First-principles data

Compound, System, Method, Remark, Result
dissociation of adsorbed CH3CH(CH3)NCHCH3 into adsorbed CH3CH(CH3)NCCH3 and H on the Co/Si-terminated CoSi2(110) surface, -, rev-vdW-DF2, -, "d(C–H) at the transition state for the bond being cleaved 1.47 Å; transition-state imaginary-mode wavenumber with immobile slab atoms, sign dropped 717 cm⁻¹; q_ads(TS), net Bader charge -1.19 e; ZPE correction to E_a,fwd -0.17 eV"
dissociation of adsorbed CH3CH2I into adsorbed CH2CH2I and H on I-precovered Mo(110) (5.3 I atoms per nm²), simulation cell of 1.12 nm² in the surface plane, rev-vdW-DF2, "the barrier may be too high, as the path starts above the reactants' lowest state; the saddle is mainly another motion than the bond's breaking; further bonds break past the saddle", "d(C–H) at the transition state for the bond being cleaved 1.17 Å; transition-state imaginary-mode wavenumber with immobile slab atoms, sign dropped 66 cm⁻¹; q_ads(TS), net Bader charge -0.34 e; ZPE correction to E_a,fwd -0.12 eV"
elementary step CH3CH2I* ⟶ CH2CH2I* + H* on a Ru(0001) surface precovered with 4-isopropyltoluene at 0.6 nm⁻², "1.59 nm² cell, cymene: p-cymene", rev-vdW-DF2, the saddle is mainly another motion than the bond's breaking; a reactant or product has no intact minimum; further bonds break past the saddle, "d(C–H) at the transition state for the bond being cleaved 1.17 Å; transition-state imaginary-mode wavenumber with immobile slab atoms, sign dropped 97 cm⁻¹; q_ads(TS), net Bader charge -0.06 e; ZPE correction to E_a,fwd -0.09 eV"
"elementary step CH2CN* → CHCN* + H* on the Al/Cu-terminated η2-CuAl(001) surface, with cell axes ordered b < c < a", -, rev-vdW-DF2, -, "d(C–H) at the transition state for the bond being cleaved 1.75 Å; transition-state imaginary-mode wavenumber with immobile slab atoms, sign dropped 858 cm⁻¹; q_ads(TS), net Bader charge -1.69 e; ZPE correction to E_a,fwd -0.19 eV"
reaction CH3* → CH2* + H* on Si-terminated C54-TiSi2(111) precovered with 10.3 CH3 per nm², simulation cell of 1.36 nm² in the surface plane, rev-vdW-DF2, the layer has a lower arrangement that the search missed; the surface itself rearranges; counts from the reactant's rearranged layer; may include a further rebuilding of the surface, "d(C–H) at the transition state for the bond being cleaved 1.73 Å; transition-state imaginary-mode wavenumber with immobile slab atoms, sign dropped 494 cm⁻¹; q_ads(TS), net Bader charge -1.51 e; ZPE correction to E_a,fwd -0.12 eV"
CH3CHCH2* → CH2CHCH2* + H* on Si-terminated PtSi(011) (b < a < c) with 12.7 Pt nm⁻² preadsorbed, simulation cell of 1.58 nm² in the surface plane, rev-vdW-DF2, the layer has a lower arrangement that the search missed; the surface itself rearranges; counts from the reactant's rearranged layer; the layer is metastable, "d(C–H) at the transition state for the bond being cleaved 1.56 Å; transition-state imaginary-mode wavenumber with immobile slab atoms, sign dropped 969 cm⁻¹; q_ads(TS), net Bader charge 0.11 e; ZPE correction to E_a,fwd -0.15 eV"
reaction Mo((CH3)3CN)2(N(CH3)2)2* → Mo((CH3)3CN)2(CH3NCH2)(N(CH3)2)* + H* on Si-terminated tetragonal MoSi2(112) precovered with 3.6 I per nm², simulation cell of 1.65 nm² in the surface plane, rev-vdW-DF2, -, "d(C–H) at the transition state for the bond being cleaved 1.57 Å; transition-state imaginary-mode wavenumber with immobile slab atoms, sign dropped 844 cm⁻¹; q_ads(TS), net Bader charge -0.74 e; ZPE correction to E_a,fwd -0.20 eV"
decomposition of HCN* to CN* + H* on the Al/Ir termination of IrAl(110) in the presence of preadsorbed aluminum (15.6 atoms/nm²), simulation cell of 1.02 nm² in the surface plane, rev-vdW-DF2, -, "d(C–H) at the transition state for the bond being cleaved 1.74 Å; transition-state imaginary-mode wavenumber with immobile slab atoms, sign dropped 1051 cm⁻¹; ZPE correction to E_a,fwd -0.15 eV"
the reaction CH2CC* → CHCC* + H* on Hf/N-terminated HfN(100), -, rev-vdW-DF2, -, "d(C–H) at the transition state for the bond being cleaved 1.76 Å; transition-state imaginary-mode wavenumber with immobile slab atoms, sign dropped 850 cm⁻¹; q_ads(TS), net Bader charge -1.63 e; ZPE correction to E_a,fwd -0.17 eV"
the reaction Ni(acac)* → Ni(CH3C(O)CHC(CH2)O)* + H* on Al-terminated Ni2Al3(10-11), acac: acetylacetonate, rev-vdW-DF2, "the barrier may be too low, as DFT didn't follow the whole path", "d(C–H) at the transition state for the bond being cleaved 1.54 Å; transition-state imaginary-mode wavenumber with immobile slab atoms, sign dropped 861 cm⁻¹; q_ads(TS), net Bader charge -3.69 e; ZPE correction to E_a,fwd -0.11 eV"
Ta(CH3)3Cl2* dissociation into Ta(CH2)(CH3)2Cl2* and H* on Si-terminated TaSi2(10-12) with 7.9 preadsorbed Cl atoms per nm², simulation cell of 1.53 nm² in the surface plane, rev-vdW-DF2, "the surface itself rearranges; counts from the reactant's rearranged layer; the top may be too high, as its layer is in a higher form than the reactant's; may include a further rebuilding of the surface", "d(C–H) at the transition state for the bond being cleaved 1.57 Å; transition-state imaginary-mode wavenumber with immobile slab atoms, sign dropped 1363 cm⁻¹; q_ads(TS), net Bader charge -0.56 e; ZPE correction to E_a,fwd -0.17 eV"
CHCCHCCHO(ads) → CHCCHCCO(ads) + H(ads) on the Rh(100) surface, -, rev-vdW-DF2, -, "d(C–H) at the transition state for the bond being cleaved 1.32 Å; transition-state imaginary-mode wavenumber with immobile slab atoms, sign dropped 311 cm⁻¹; q_ads(TS), net Bader charge -0.66 e; ZPE correction to E_a,fwd -0.15 eV"